Crystal & Case & Method & Remark & Result \\
\hline
reaction of H$_{2}$O$_{2}$ with HfF$_{3}$–OHf(OH)$_{3}$ (model compound for HfO$_{2}$) in water that cleaves the Hf–O linkage but not the reagent's O–O bond & 1 M etchant, 3 more waters treated explicitly, bond from the metal to the incoming group forms first & PBE0-D3(BJ)/SMD//B3LYP-D4 & this method missed its lab check; the metal has fewer neighbors than in many solids, so may react far more easily than its film; the metal may hold too few waters; ωB97M-V's barriers on metals are below measured ones; forms with a further bridge, which can be much lower, were left out & largest free energy barrier at 25 °C measured from the reactants or any preceding minimum 54.8 kJ/mol; log10 of the per-bond transition state theory rate in s⁻¹ at 25 °C in 1 M etchant 3.2 \\
the aqueous cleavage of the Ge-O bond of GeF3-OSi(OH)3 (a cluster model of a silicate of Ge) by OH⁻ & 3 further explicit waters, etchant at 1 mol/L, an alternative to the lowest path found, associative path & ωB97M-V/SMD//B3LYP-D4 & this method missed its lab check; rough, as a constrained structure stands in for a saddle & largest free energy barrier at 25 °C measured from the reactants or any preceding minimum 39.6 kJ/mol \\
the aqueous cleavage of the Si-N bond of SiF3-NHSiH3 (a cluster model of silicon nitride) by acid hydrolysis with H3O⁺ & no further explicit waters, etchant at 1 mol/L, associative path & PBE0-D3(BJ)/SMD//B3LYP-D4 & this method missed its lab check; with so few waters the barrier may be far off; ωB97M-V's Si-N barriers are far below those from measured etch rates & largest free energy barrier at 25 °C measured from the reactants or any preceding minimum 91.7 kJ/mol; log10 of the per-bond transition state theory rate in s⁻¹ at 25 °C in 1 M etchant -3.3 \\
the aqueous cleavage of the Si-Si bond of SiH3-SiH3 (a cluster model of silicon) by HF2⁻ & 2 further explicit waters, etchant at 1 mol/L, an alternative to the lowest path found, associative path & PBE0-D3(BJ)/SMD//B3LYP-D4 & this method missed its lab check & largest free energy barrier at 25 °C measured from the reactants or any preceding minimum 98.5 kJ/mol \\
the aqueous oxidation of the Si-H bond of SiH(NH2)2-H (a cluster model of hydrogen-rich nitride or polysilazane) by H2O2 & 3 further explicit waters, etchant at 1 mol/L, multistep oxidation & PBE0-D3(BJ)/SMD//B3LYP-D4 & this method missed its lab check & largest free energy barrier at 25 °C measured from the reactants or any preceding minimum 67.6 kJ/mol; log10 of the per-bond transition state theory rate in s⁻¹ at 25 °C in 1 M etchant 0.9 \\
the aqueous cleavage of the Nb-O bond of NbO(OH)2-ONbO(OH)2 (a cluster model of Nb2O5) by HCl & 3 further explicit waters, etchant at 1 mol/L, its parts already together, a path on which the metal first binds the new group & PBE0-D3(BJ)/SMD//B3LYP-D4 & this method missed its lab check; the metal has fewer neighbors than in many solids, so may react far more easily than its film; the metal may hold too few waters; ωB97M-V's barriers on metals are below measured ones; forms with a further bridge, which can be much lower, were left out & largest free energy barrier at 25 °C measured from the reactants or any preceding minimum 32.3 kJ/mol; log10 of the Eyring rate constant per bond (s⁻¹) at 25 °C and 1 M preassociated etchant 7.1 \\
Ti(OH)$_{3}$-OTi(OH)$_{3}$ + NH$_{2}$OH(aq) (Ti–O cleavage, attack via the etchant's O, TiO$_{2}$ cluster model) & 1 M etchant, 3 more waters treated explicitly, bond from the metal to the incoming group forms first & LC-ωPBE-D3(BJ)/SMD//B3LYP-D4 & this method missed its lab check; the metal has fewer neighbors than in many solids, so may react far more easily than its film; the metal may hold too few waters; ωB97M-V's barriers on metals are below measured ones; forms with a further bridge, which can be much lower, were left out & largest free energy barrier at 25 °C measured from the reactants or any preceding minimum 32.2 kJ/mol; log10 of the per-bond transition state theory rate in s⁻¹ at 25 °C in 1 M etchant 7.2 \\
aqueous In(OH)$_{2}$(H$_{2}$O)-AsH$_{2}$ + HF reaction (In–As cleavage, InAs cluster model) & 1 M etchant, 4 more waters treated explicitly, bond from the metal to the incoming group forms first & LC-ωPBE-D3(BJ)/SMD//B3LYP-D4 & this method missed its lab check; the metal has fewer neighbors than in many solids, so may react far more easily than its film; the metal may hold too few waters; ωB97M-V's barriers on metals are below measured ones & overall free-energy barrier ΔG‡ (25 °C, largest climb from the reactants or any earlier minimum, even an off-pathway one) 86.4 kJ/mol; log10 of the per-bond transition state theory rate in s⁻¹ at 25 °C in 1 M etchant -2.4 \\
aqueous oxidation of the Si-Sb bond of Si(OH)3-SbH2 (a cluster model of antimony-doped silicon) by HO2⁻ & microsolvated by 3 additional H2O, c(etchant) = 1 mol/L, oxidation in multiple steps & r²SCAN-D4/SMD//B3LYP-D4 & this method missed its lab check & largest free energy barrier at 25 °C measured from the reactants or any preceding minimum 39.0 kJ/mol; log10 of the per-bond transition state theory rate in s⁻¹ at 25 °C in 1 M etchant 6.0 \\
the aqueous cleavage of the Si-C bond of Si(OH)3-CH3 (a cluster model of a low-k organosilicate) by HF & 6 further explicit waters, etchant at 1 mol/L, an alternative to the lowest path found, associative path & ωB97M-V/C-PCM//B3LYP-D4 & this method missed its lab check & largest free energy barrier at 25 °C measured from the reactants or any preceding minimum 175.3 kJ/mol \\
Si-H bond cleavage of cluster SiH(CH$_{3}$)$_{2}$-H (H-rich SiC or SiCO model) by HF$_{2}$⁻(aq) & 3 extra explicit H2O, [etchant] = 1 M, direct route, no adduct & DLPNO-CCSD(T)/CBS//B3LYP-D4 plus ωB97M-V/SMD solvation & this method missed its lab check & largest free energy barrier at 25 °C measured from the reactants or any preceding minimum 91.2 kJ/mol; log10 of the per-bond transition state theory rate in s⁻¹ at 25 °C in 1 M etchant -3.2 \\
the aqueous cleavage of the Si-O bond of Si(OH)F2-OSi(OH)3 (a cluster model of SiO2) by two HF & 3 further explicit waters, etchant at 1 mol/L, its parts already together, an alternative to the lowest path found, associative path & LC-ωPBE-D3(BJ)/SMD//B3LYP-D4 & this method missed its lab check & largest free energy barrier at 25 °C measured from the reactants or any preceding minimum 42.5 kJ/mol \\
reaction of F⁻ with the SiGe oxide cluster model Ge(OH)$_{3}$-OSiH$_{3}$ that breaks the Ge–O bond in aqueous solution & without additional explicit water molecules, etchant 1 mol L⁻¹, associative route & DLPNO-CCSD(T)/CBS//B3LYP-D4 plus ωB97M-V/SMD solvation & this method missed its lab check; with so few waters the barrier may be far off & largest free energy barrier at 25 °C measured from the reactants or any preceding minimum 63.4 kJ/mol; log10 of the per-bond transition state theory rate in s⁻¹ at 25 °C in 1 M etchant 1.7 \\
H$_{3}$PO$_{4}$-facilitated splitting of the Si–N linkage of SiF$_{3}$-NHSi(NH$_{2}$)$_{3}$ (a molecular model of silicon nitride) by water in aqueous media & 1 M etchant, 3 more waters treated explicitly, associative channel, distinct from the lowest-lying path found & PBE0-D3(BJ)/SMD//B3LYP-D4 & this method missed its lab check; ωB97M-V's Si-N barriers are far below those from measured etch rates & largest free energy barrier at 25 °C measured from the reactants or any preceding minimum 22.9 kJ/mol \\
Si-O bond breaking by F⁻(aq) in SiO$_{2}$ modeled as a Si(OSiH$_{3}$)(OH)$_{2}$-OSiH$_{3}$ cluster & 6 additional explicit H₂O, etchant at 1 mol L⁻¹, associative reaction path & PBE0-D3(BJ)/SMD//B3LYP-D4 & this method missed its lab check & largest free energy barrier at 25 °C measured from the reactants or any preceding minimum 59.4 kJ/mol; log10 of the per-bond transition state theory rate in s⁻¹ at 25 °C in 1 M etchant 2.4 \\
aqueous cleavage of the Si-Si bond of SiH2(NH2)-SiH3 (a cluster model of silicon-rich nitride) by water & 3 additional explicit water molecules, pure water, associative mechanism & ωB97M-V/C-PCM//B3LYP-D4 & this method missed its lab check & largest free energy barrier at 25 °C measured from the reactants or any preceding minimum 77.1 kJ/mol; log10 k (Eyring, per bond, k in s⁻¹, 25 °C, pure water) -0.7 \\
aqueous SiF$_{3}$-Ge(GeH$_{3}$)$_{3}$ + HF reaction (Si–Ge cleavage, SiGe cluster model) & 3 additional explicit H₂O, etchant at 1 mol L⁻¹, associative reaction path & LC-ωPBE-D3(BJ)/SMD//B3LYP-D4 & this method missed its lab check; B3LYP-D4 and ωB97M-V disagree, so the saddle may be misplaced; a lower path may exist; ωB97M-V's barriers for Ge and SiGe are far above those from measured etch rates & largest free energy barrier at 25 °C measured from the reactants or any preceding minimum 96.7 kJ/mol; log10 of the per-bond transition state theory rate in s⁻¹ at 25 °C in 1 M etchant -4.2 \\
HF-mediated oxidation of the Ge-H linkage of cluster Ge(SiH$_{3}$)$_{3}$-H (SiGe model) by peracetic acid in H2O & 3 additional explicit water molecules, 1 M preassociated etchant, single-step oxidation & ωB97M-V/SMD//B3LYP-D4 & this method missed its lab check; B3LYP-D4 and ωB97M-V disagree, so the saddle may be misplaced; probably too high, as this functional overestimates saddles with a long O-O bond; ωB97M-V's barriers for Ge and SiGe are far above those from measured etch rates & largest free energy barrier at 25 °C measured from the reactants or any preceding minimum 127.3 kJ/mol; log10 of the Eyring rate constant per bond (s⁻¹) at 25 °C and 1 M preassociated etchant -9.5 \\
aqueous Si-P hydrolysis of the model cluster Si(OH)$_{3}$-PH$_{2}$ (representing phosphorus-doped Si) & competing direct path, no adduct formed, not the lowest path found, 3 extra explicit waters, pure water & DLPNO-CCSD(T)/CBS//B3LYP-D4 plus ωB97M-V/SMD solvation & this method missed its lab check & largest free energy barrier at 25 °C measured from the reactants or any preceding minimum 117.3 kJ/mol \\
aqueous Si(OH)$_{3}$-OSi(OH)$_{3}$ + H$_{3}$PO$_{4}$ reaction (Si–O cleavage, SiO$_{2}$ cluster model) & without additional explicit water molecules, etchant 1 mol L⁻¹, associative route & ωB97M-V/SMD//B3LYP-D4 & this method missed its lab check & largest free energy barrier at 25 °C measured from the reactants or any preceding minimum 79.7 kJ/mol; log10 of the per-bond transition state theory rate in s⁻¹ at 25 °C in 1 M etchant -1.2; per-bond log_10(k$_{TST}$/L mol⁻¹ s⁻¹) at 25 °C in the dilute limit -0.5 \\
the aqueous cleavage of the B-N bond of B(NH2)(OH)-NHB(NH2)2 (a cluster model of boron nitride) by water & 3 further explicit waters, in pure water, an alternative to the lowest path found, associative path & ωB97M-V/SMD//B3LYP-D4 & this method missed its lab check & largest free energy barrier at 25 °C measured from the reactants or any preceding minimum 90.6 kJ/mol \\
aqueous cleavage of the Si-O bond of Si(OH)-O at a bridgehead of the cage Si(OSiH2O)3SiH (a cluster model of SiO2) by water (helped by H3PO4) & 3 additional explicit H₂O, etchant at 1 mol L⁻¹, associative reaction path & ωB97M-V/C-PCM//B3LYP-D4 & this method missed its lab check & largest free energy barrier at 25 °C measured from the reactants or any preceding minimum 103.5 kJ/mol; log10 of the per-bond transition state theory rate in s⁻¹ at 25 °C in 1 M etchant -5.3 \\
aqueous cleavage of the Si-O bond of Si(OH)2-O in the ring Si(OH)2O(SiH2O)2 (a cluster model of strained SiO2) by HO2⁻ (keeping its O-O bond) & 3 additional explicit H₂O, etchant at 1 mol L⁻¹, associative reaction path & ωB97M-V/SMD//B3LYP-D4 & this method missed its lab check & largest free energy barrier at 25 °C measured from the reactants or any preceding minimum 51.5 kJ/mol; log10 of the per-bond transition state theory rate in s⁻¹ at 25 °C in 1 M etchant 3.8; per-bond log_10(k$_{TST}$/L mol⁻¹ s⁻¹) at 25 °C in the dilute limit 7.6 \\
aqueous Si(OH)$_{2}$F-OSi(OH)$_{3}$ + HF reaction (Si–O cleavage, SiO$_{2}$ cluster model) & 1 M etchant, 6 more waters treated explicitly, associative channel, distinct from the lowest-lying path found & r²SCAN-D4/SMD//B3LYP-D4 & this method missed its lab check & largest free energy barrier at 25 °C measured from the reactants or any preceding minimum 30.9 kJ/mol \\
splitting of the silicon model compound Si(SiH$_{3}$)F$_{2}$-SiH$_{3}$ at the Si-Si bond by the F⁻ anion in water & without additional explicit water molecules, etchant 1 mol L⁻¹, associative route & PBE0-D3(BJ)/SMD//B3LYP-D4 & this method missed its lab check; rough, as its top isn't a saddle; with so few waters the barrier may be far off & largest free energy barrier at 25 °C measured from the reactants or any preceding minimum 74.0 kJ/mol; log10 of the per-bond transition state theory rate in s⁻¹ at 25 °C in 1 M etchant -0.2 \\
aqueous Cd–Te oxidation reaction between H$_{2}$O$_{2}$ and the Cd(OH)(H$_{2}$O)$_{2}$–TeH molecular cluster model of CdTe & microsolvated by 3 additional H2O, c(etchant) = 1 mol/L, oxidation in multiple steps & ωB97M-V/C-PCM//B3LYP-D4 & this method missed its lab check; B3LYP-D4 and ωB97M-V disagree, so the saddle may be misplaced; probably too high, as this functional overestimates saddles with a long O-O bond; the metal has fewer neighbors than in many solids, so may react far more easily than its film; the metal may hold too few waters; ωB97M-V's barriers on metals are below measured ones & overall free-energy barrier ΔG‡ (25 °C, largest climb from the reactants or any earlier minimum, even an off-pathway one) 100.0 kJ/mol; log10 of the per-bond transition state theory rate in s⁻¹ at 25 °C in 1 M etchant -4.7 \\
the aqueous cleavage of the Si-O bond of Si(OSiH3)3-OH (a cluster model of SiO2) by HO2⁻ (keeping its O-O bond) & 3 further explicit waters, etchant at 1 mol/L, an alternative to the lowest path found, associative path & LC-ωPBE-D3(BJ)/SMD//B3LYP-D4 & this method missed its lab check & largest free energy barrier at 25 °C measured from the reactants or any preceding minimum 76.8 kJ/mol \\
Si-Si bond oxidation of SiH(OSiH$_{3}$)(SiH$_{3}$)-SiH$_{3}$ (cluster model of silicon's native oxide) by H$_{2}$O$_{2}$ with HF in aqueous solution & +3 explicit H2O, [etchant] = 1 mol/L, preassociated, alternative to the lowest path, single-step oxidation & ωB97M-V/C-PCM//B3LYP-D4 & this method missed its lab check & largest free energy barrier at 25 °C measured from the reactants or any preceding minimum 117.2 kJ/mol \\
the aqueous cleavage of the Si-N bond of Si(NHSiH3)(OH)2-NHSiH3 (a cluster model of silicon nitride) by H2PO4⁻ & 3 further explicit waters, etchant at 1 mol/L, an alternative to the lowest path found, associative path & PBE0-D3(BJ)/SMD//B3LYP-D4 & this method missed its lab check; ωB97M-V's Si-N barriers are far below those from measured etch rates & largest free energy barrier at 25 °C measured from the reactants or any preceding minimum 56.6 kJ/mol \\
aqueous Ge–H oxidation of germanium, modeled as a GeH$_{2}$(GeH$_{3}$)-H cluster, with H$_{2}$SO$_{5}$ as the oxidant & 3 additional explicit water molecules, 1 M preassociated etchant, single-step oxidation & PBE0-D3(BJ)/SMD//B3LYP-D4 & this method missed its lab check; B3LYP-D4 and ωB97M-V disagree, so the saddle may be misplaced; ωB97M-V's barriers for Ge and SiGe are far above those from measured etch rates & largest free energy barrier at 25 °C measured from the reactants or any preceding minimum 90.7 kJ/mol; log10 of the Eyring rate constant per bond (s⁻¹) at 25 °C and 1 M preassociated etchant -3.1 \\
aqueous SiF$_{3}$-OSiH$_{3}$ + NH$_{3}$ reaction (Si–O cleavage, SiO$_{2}$ cluster model) & 1 M etchant, 3 more waters treated explicitly, associative channel, distinct from the lowest-lying path found & LC-ωPBE-D3(BJ)/SMD//B3LYP-D4 & this method missed its lab check; rough, as a constrained structure stands in for a saddle & largest free energy barrier at 25 °C measured from the reactants or any preceding minimum 42.1 kJ/mol \\
cleavage of the Si–O bond by aqueous HF$_{2}$⁻ in the Si(OSiH$_{3}$)(OH)$_{2}$-OSiH$_{3}$ cluster model of SiO$_{2}$ & 1 additional explicit water molecule(s), etchant 1 mol/L, associative pathway & r²SCAN-D4/SMD//B3LYP-D4 & this method missed its lab check; with so few waters the barrier may be far off & largest free energy barrier at 25 °C measured from the reactants or any preceding minimum 38.2 kJ/mol; log10 of the per-bond transition state theory rate in s⁻¹ at 25 °C in 1 M etchant 6.1 \\